compound; symmetry; case; functional; remark; result
fluorite-type SrF2; -; -; GLLB-SC; -; computed VBM–CBM gap 12.70 eV
(11-20)-oriented NbTaC2 surface; P-6m2; 9.1 Å film; PW91; -; average DOS within approximately ±0.2 eV of the Fermi level 0.558 states/eV per atom
(11-20)-oriented Ge3SSeTe surface; P3m1; 7.9 Å film; r2SCAN meta-GGA; -; surface formation energy 0.20 J/m^2
zinc-blende SiGe; F-43m; (110) surface, 7.9 Å film, hydrogen-capped; HSE06@PBE; -; E_vac − E_CBM 3.06 eV
GaIn3Se3S; P3m1; neutral gallium antisite on the sulfur site (GaS), 32-atom cell, from the pure elements; PBE+D3(BJ); doubtful; defect formation enthalpy ΔH_f 3.03 eV
Sn4SrBa3O12; P-42m; -; DFT (PBE); -; "density 6.734 g/cc; avg. NN distance r_NN 2.223 angstrom; length of lattice vector a 5.859 angstrom; lattice parameter c 8.380 angstrom; average distance between Sr and its 8 nearest neighbours 2.812 angstrom; average distance between Ba and its 8 nearest neighbours 2.856 angstrom"
(100)-oriented Ti2SiGe surface; C2/m; 6.5 Å film; DFT (PBE); doubtful: it includes the strain energy of another functional's geometry; surface formation energy 0.98 J/m^2
CdY4As4S; R3m; -; DFT (PBE); -; computed VBM–CBM gap 1.06 eV
(010)-oriented In2MoWAs2 surface; C2/m; 8.3 Å film; DFT (PBEsol); -; average DOS within approximately ±0.2 eV of the Fermi level 0.632 states/eV per atom
NiCoSrBaO5; Pmmm; -; WC; doubtful: the cell and its end members may not have kept one structure; mixing energy relative to Sr2CoNiO5 and Ba2CoNiO5 in the P4/mmm structure 6.063 meV atom⁻¹
(11-20)-oriented Ga2S3 surface; R-3; 9.3 Å film; RPBE+D3; doubtful: the cells may differ in a second way, such as a distortion that only some of them made, so their differences needn't come from the stated change; E_vac − E_CBM 5.01 eV
Pt3NaB; P6/mmm; -; rSCAN; -; average DOS within approximately ±0.4 eV of the Fermi level 0.272 states/eV per atom
MoWTaP3; Amm2; neutral phosphorus vacancy (VP) (next to 2 Mo and 4 Ta), 30-atom cell; DFT (PBEsol); -; "mean outward displacement of first-shell atoms from the defect site -0.003 angstrom; greatest distance moved by any host atom 0.072 angstrom"
L21 Co2MnSi; -; iron substituting for cobalt (FeCo), 12.5% Fe; DFT-LDA; -; "length of lattice vector a 5.507 angstrom; average distance from the impurity site to the 8 nearest atoms 2.380 angstrom; per-atom volume change ΔV/V_0 -0.343 %"
Mo5W3; Pmmm; neutral molybdenum vacancy (VMo) (site 1 of 4), 32-atom cell, W-rich; PET-OMat-S (machine-learned potential); -; defect formation enthalpy ΔH_f 2.99 eV
HgCd2SSe2; Imm2; -; HSE06@PBE; -; computed lowest direct band-gap energy E_dir 1.002 eV